Computed values

Compound & Space group & System & Method & Remark & Result \\
\hline
ReSrO$_3$ & C2/m, #12 & vanadium substitutional on rhenium, on 1 of 6 sublattice sites & r²SCAN & - & M$_{tot}$ per cell 2 μ_B; maximum spin magnetic moment on a single atom 0.525 μ_B \\
NiPt$_2$Ag$_2$Fe$_5$ & Pmm2, #25 & - & r²SCAN & doubtful: it includes the strain energy of another functional's geometry & formation energy 0.02 eV atom⁻¹ \\
NbW & Amm2 & (110) surface, 7.8 Å film & SOGGA & - & theoretical energy band gap 0.00 eV \\
LaRuNiGa2 & P4/nmm & (100) surface, 8.7 Å film & GGA-PBEsol & - & work function 3.90 eV \\
CuIn2Sb2 & P21/c & (001) surface, 11.2 Å film & r²SCAN & - & surface energy γ 0.37 J/m^2 \\
TlRuF$_6$(11$\bar{2}$0) surface & R$\bar{3}$m, #166 & t$_{film}$ = 11.5 Å & optPBE-vdW & - & theoretical energy band gap 0.64 eV \\
Ta$_4$Ba$_5$O$_{15}$ & P$\bar{3}$m1, #164 & cadmium substitutional on tantalum (3-fold site), on 1 of 4 sublattice sites & evGW0@r2SCAN & - & theoretical electronic gap between occupied and empty levels 2.002 eV \\
Zn$_3$AuRhIrZr$_3$ & P3, #143 & indium substitutional on iridium, on 1 of 6 sublattice sites & r2SCAN+rVV10 & - & mean density of states in a window of roughly ±0.4 eV centred on E$_F$ 0.563 states/eV per atom \\
Cu & Fm-3m & Ge substituting for Cu, 1 in 27 & GGA-PBEsol & - & mean density of states in a window of roughly ±0.4 eV centred on E$_F$ 0.316 states/eV per atom \\
rutile VO2 & P42/mnm & (001) surface, 4.2 Å film & r²SCAN & - & magnetic moment per atom 0.11 Bohr magnetons per atom \\
Sn$_3$CdSe$_4$(110) surface & P4/mmm, #123 & t$_{film}$ = 5.9 Å & r²SCAN & - & EA 3.65 eV \\
In4AsSb3 & P-1 & - & HISS & - & mean density of states in a window of roughly ±0.4 eV centred on E$_F$ 0.448 states/eV per atom \\